r2SCAN+rVV10 run on NaAs2O3Cl [R3m] finished: magnetic moment = 0.00 μB/atom
r2SCAN+rVV10 run on Rb3As7 [R-3] finished: magnetic moment = 0.00 μB/atom
DFT (r2SCAN) run on Cs4 P4 Pb3 S15 [P1] finished: magnetic moment = 0.00 μB/atom
r2SCAN+U+rVV10 run on Al1 Cl4 Mo1 S1 [P4/n] finished: magnetic moment = 0.00 μB/atom
HSEsol run on vacancy-ordered double perovskite Rb2PdBr6 [Fm-3m] finished: magnetic moment = 0.00 μB/atom
DFT (r2SCAN) run on Ba1 O4 V2 [P2₁/m] finished: magnetic moment = 0.00 μB/atom
r2SCAN+D3 run on Ca1 S6 Sc2 Ti1 [C2/m] finished: magnetic moment = 0.00 μB/atom
DFT (r2SCAN) run on SrCaMg2Si2 [Pmn21] finished: magnetic moment = 0.00 μB/atom
DFT (r2SCAN) run on Be2 Eu2 La1 Si4 [Amm2] finished: magnetic moment = 1.66 μB/atom
DFT (PBE) run on Gd1 O4 Rb1 Ti1 [P4/nmm] finished: magnetic moment = 0.00 μB/atom
DFT (r2SCAN) run on F6 K2 Mo1 Na1 [Fm-3m] finished: magnetic moment = 0.00 μB/atom
DFT (r2SCAN) run on Na2MnSnS4 [I-4] finished: magnetic moment = 0.00 μB/atom
DFT (r2SCAN) run on Eu2 K3 O6 Ta1 [C2/m] finished: magnetic moment = 1.17 μB/atom
hybrid DFT (HSE06) run on BaSiH2 [P21/m] finished: magnetic moment = 0.00 μB/atom
DFT (r2SCAN) run on Li1 N4 Re1 Sr2 [P2₁/m] finished: magnetic moment = 0.00 μB/atom
DFT (r2SCAN) run on Ho2MgO4 [Fd-3m] (remark: 4f moments left out) finished: magnetic moment = 0.00 μB/atom
hybrid DFT (HSE06) run on TlSeO4 [R32] finished: magnetic moment = 0.00 μB/atom
DFT (r2SCAN) run on Cu1 Li1 Si1 Zn1 [F-43m] finished: magnetic moment = 0.00 μB/atom
DFT (PBE) run on Cl7 Mn2 Rb3 [I4/mmm] finished: magnetic moment = 0.00 μB/atom
hybrid DFT (HSE06) run on SrSm2BeO5 [Pna21] (remark: 4f moments left out) finished: magnetic moment = 0.00 μB/atom
DFT (r2SCAN) run on Ca1 P4 Si2 Zn1 [Pc] finished: magnetic moment = 0.00 μB/atom
r2SCAN+rVV10 run on F6 Hf1 Li1 Rb1 [F-43m] finished: magnetic moment = 0.00 μB/atom
DFT (r2SCAN) run on Cs1 Hg4 Sb3 [P4/mmm] finished: magnetic moment = 0.00 μB/atom
r2SCAN+U run on F6 Fe2 Mn1 [P4₂/mnm] finished: magnetic moment = 0.00 μB/atom
DFT (r2SCAN) run on Li6 Mg1 Na6 [P6/mmm] finished: magnetic moment = 0.00 μB/atom
r2SCAN+U run on Ba1 La1 Ni1 O4 [I4mm] (remark: the magnetic order is undecided) finished: magnetic moment = 0.14 μB/atom
DFT (r2SCAN) run on Fe2 Ni3 O8 Tc1 [R-3m] finished: magnetic moment = 0.07 μB/atom
DFT (PBE) run on FeRhSb [F-43m] finished: magnetic moment = 1.20 μB/atom
DFT (r2SCAN) run on Cu3 Li1 Si1 [P4/nmm] finished: magnetic moment = 0.00 μB/atom
r2SCAN+rVV10 run on Au3 Cs1 S2 [Cmcm] finished: magnetic moment = 0.00 μB/atom
DFT (r2SCAN) run on Cd1 Li1 [P6₃/mmc] finished: magnetic moment = 0.00 μB/atom
DFT (r2SCAN) run on Ge1 Ti1 Y1 [I4/mmm] finished: magnetic moment = 0.61 μB/atom